DFT results

Within r2SCAN+U, FePdF$_5$ (#15) is found to have a density of 4.57 g/cm³ and an energy above competing phases of 45 meV/atom.

Within DFT (r2SCAN), BeB$_2$N$_2$ (#58) is found to have a density of 3.08 g/cm³ and a cohesive energy of 5.73 eV/atom.

Hg$_2$OS (#1) was studied in r2SCAN+rVV10, where its density equals 8.96 g/cm³, its energy above competing phases equals 83 meV/atom, its cohesive energy equals 2.33 eV/atom and its states at Fermi level equals 0.04 per eV per atom.

TlAsO$_3$ (#148) was studied in DFT (r2SCAN), where its density equals 6.46 g/cm³, its energy above competing phases equals -31 meV/atom and its cohesive energy equals 3.95 eV/atom.

Fe$_4$NiPt$_2$ (#139) was studied in DFT (r2SCAN), where its density equals 12.29 g/cm³, its energy above competing phases equals 63 meV/atom, its cohesive energy equals 5.14 eV/atom and its states at Fermi level equals 0.65 per eV per atom.

Within r2SCAN+U, Fe$_3$O$_4$ (ferrosoferric oxide) (#12) is found to have a density of 5.07 g/cm³ and an energy above competing phases of 9 meV/atom. As measured, Fe3O4 (magnetite, inverse spinel, Fd-3m) has a density of 5.18 g/cm³.

Within DFT (r2SCAN), CrGeO$_3$(OH) (#9) is found to have a density of 5.29 g/cm³, an energy above competing phases of 36 meV/atom and a cohesive energy of 4.86 eV/atom.

Within DFT (r2SCAN), Zn$_3$TeO$_6$ (zinc orthotellurate) (#33) is found to have a density of 6.23 g/cm³ and a cohesive energy of 3.83 eV/atom.

LaScSb (#139) was studied in r2SCAN+rVV10, where its density equals 5.91 g/cm³, its cohesive energy equals 4.79 eV/atom and its states at Fermi level equals 0.698 per eV per atom.

Within r2SCAN+rVV10, YMnAsTe (#59) is found to have a density of 5.77 g/cm³, an energy above competing phases of 43 meV/atom and a cohesive energy of 4.50 eV/atom.

Hf3B (P42/n) was studied in DFT (r2SCAN), where its density equals 13.06 g/cm³, its energy above competing phases equals 161 meV/atom, its cohesive energy equals 6.56 eV/atom and its states at Fermi level equals 0.72 per eV per atom.

YHfGe$_2$N$_5$ (#187) was studied in DFT (r2SCAN), where its density equals 6.62 g/cm³, its energy above competing phases equals 300 meV/atom and its cohesive energy equals 5.40 eV/atom.

MnFeGa2 (Pmmm) was studied in DFT (r2SCAN), where its density equals 7.72 g/cm³, its energy above competing phases equals 12 meV/atom, its cohesive energy equals 3.56 eV/atom and its states at Fermi level equals 0.28 per eV per atom.

Rb$_2$CrTe$_2$ (#64) was studied in r2SCAN+rVV10, where its density equals 4.52 g/cm³, its cohesive energy equals 2.81 eV/atom and its states at Fermi level equals 0.232 per eV per atom.

Within r2SCAN+rVV10, Co$_3$TiS$_5$ (#82) is found to have a density of 4.37 g/cm³, an energy above competing phases of 84 meV/atom, a cohesive energy of 4.70 eV/atom and a states at Fermi level of 0.16 per eV per atom.

CoTiW$_2$S$_6$ (#189) was studied in r2SCAN+rVV10, where its density equals 6.44 g/cm³, its energy above competing phases equals 167 meV/atom, its cohesive energy equals 5.38 eV/atom and its states at Fermi level equals 0.27 per eV per atom.

Within DFT (r2SCAN), SrYO$_2$ (#2) is found to have a density of 4.35 g/cm³, an energy above competing phases of 71 meV/atom, a cohesive energy of 6.00 eV/atom and a states at Fermi level of 0.14 per eV per atom.

Within r2SCAN+rVV10, K$_4$Mg$_2$OsNbO$_6$F$_6$ (#139) is found to have a density of 4.65 g/cm³, an energy above competing phases of 60 meV/atom and a cohesive energy of 5.09 eV/atom.

ZrNiAg2 (Cmcm) was studied in DFT (r2SCAN), where its density equals 8.97 g/cm³, its energy above competing phases equals 182 meV/atom, its cohesive energy equals 4.07 eV/atom and its states at Fermi level equals 0.59 per eV per atom.

Within DFT (r2SCAN), CoPdGe (#63) (spin polarisation off) is found to have a density of 9.90 g/cm³, a cohesive energy of 4.29 eV/atom and a states at Fermi level of 1.03 per eV per atom.

Within r2SCAN+rVV10, Ni$_2$GaAlS$_5$ (#186) is found to have a density of 3.82 g/cm³, an energy above competing phases of 7 meV/atom and a cohesive energy of 4.36 eV/atom.

Au4MoO4 (P-42m) was studied in DFT (r2SCAN), where its density equals 11.00 g/cm³, its energy above competing phases equals 192 meV/atom, its cohesive energy equals 4.16 eV/atom and its states at Fermi level equals 0.21 per eV per atom.

Within DFT (r2SCAN), KBaFeRu$_3$As$_4$ (#25) is found to have a density of 6.48 g/cm³, an energy above competing phases of 39 meV/atom, a cohesive energy of 4.38 eV/atom and a states at Fermi level of 0.46 per eV per atom.

CuNiCoFeO$_4$ (#11) was studied in r2SCAN+U, where its density equals 5.99 g/cm³ and its energy above competing phases equals 32 meV/atom.

Within DFT (r2SCAN), Nb$_2$MoZn$_6$ (#36) is found to have a density of 8.67 g/cm³, an energy above competing phases of -5 meV/atom, a cohesive energy of 3.22 eV/atom and a states at Fermi level of 0.42 per eV per atom.

Ag2IrWO6 (P-1) was studied in DFT (r2SCAN), where its density equals 8.42 g/cm³, its energy above competing phases equals 55 meV/atom and its cohesive energy equals 5.00 eV/atom.

Within DFT (r2SCAN), BaY2Mg2C3 (P-1) is found to have a density of 3.59 g/cm³, an energy above competing phases of 79 meV/atom, a cohesive energy of 4.81 eV/atom and a states at Fermi level of 0.38 per eV per atom.

Within r2SCAN+rVV10, Co3In2P4 (Pm) is found to have a density of 6.45 g/cm³, an energy above competing phases of 63 meV/atom, a cohesive energy of 4.20 eV/atom and a states at Fermi level of 0.34 per eV per atom.

Within r2SCAN+rVV10, BiMoSbSe$_5$ (#143) is found to have a density of 6.55 g/cm³, an energy above competing phases of 51 meV/atom and a cohesive energy of 3.57 eV/atom.

Within DFT (r2SCAN), LiWSbO6 (P312) is found to have a density of 6.15 g/cm³, an energy above competing phases of 153 meV/atom and a cohesive energy of 5.15 eV/atom.

Within r2SCAN+rVV10, Mn5TeCl9 (P21212) is found to have a density of 3.56 g/cm³, an energy above competing phases of 38 meV/atom and a cohesive energy of 3.61 eV/atom.

Within DFT (r2SCAN), Mg$_4$VO$_5$ (#166) is found to have a density of 4.04 g/cm³, an energy above competing phases of 7 meV/atom and a cohesive energy of 5.40 eV/atom.